An In atom (bonded to 6 O; 3.56 Å from the defect) at an O vacancy with one H 2.8 Å away (charge -1; as H on metal; the missing O was bonded to 4 In; the metals nearest to the vacant site are In at 1.8 Å, In at 2.1 Å, In at 2.1 Å, In at 2.6 Å and In at 3.7 Å) in amorphous In2O3 was studied in DFT (r2SCAN) (remark: such values missed their lab check, which had only other elements; a learned potential made the glass; it may ionize in a larger cell; metals trap two of the electrons, and in HSE06 such forms are almost never as stable as charge +1; the sign means little, as η is near 1), where its quadrupole coupling C_Q of ¹¹⁵In equals 131 MHz and its field-gradient asymmetry η equals 0.95. Within DFT (LDA), V-doped anatase TiO2 (4 V on Ti sites and 1 Ti vacancy per 12 formula units) (lowest-energy configuration found, relaxed to zero stress, space group P1, parent anatase axes with a ≤ b, single domain at 0 K and constant strain) (remark: the same calculation in r2SCAN+rVV10 missed its lab check; the cell is polar, so this may be a frozen ferroelectric's response) is found to have a lowest principal static permittivity of 24.1, a middle principal static permittivity of 43.1 and a highest principal static permittivity of 60.6. Within r2SCAN on HSE06 geometries, a W_Ga center in Ga1 In1 O4 Zn1 (space group P2/m, no. 10) (Ga and Zn ordered in rows, charge +1, spin 1, about Cs symmetry, nucleus: Zn with 4 O at 1.95 to 2.03 Å, 3.24 Å from the atom with the most spin, mean of 2 alike) (remark: the isotropic part lacks core polarization) is found to have an isotropic ⁶⁷Zn hyperfine coupling a of 8.63 MHz and an axial ⁶⁷Zn hyperfine coupling b (A∥ = a + 2b) of 0.16 MHz. N on O's site with added H near the interface of amorphous Al2O3 on amorphous InGaZn4O7 (0.3 Å into the amorphous Al2O3 from interface 1) was studied in HISS (remark: one site in one model; includes a wider rearrangement of the stack; not checked against measurements), where its binding energy (positive if bound) relative to a free H atom (charge +3 before and after) equals 4.51 eV, its binding energy (positive if bound) relative to a free H atom (charge +2 before and after) equals 3.79 eV, its binding energy (positive if bound) relative to a free H atom (charge 0 before and after) equals 4.56 eV and its binding energy (positive if bound) relative to a free H atom (Fermi level at mid-gap of amorphous InGaZn4O7) equals 4.54 eV.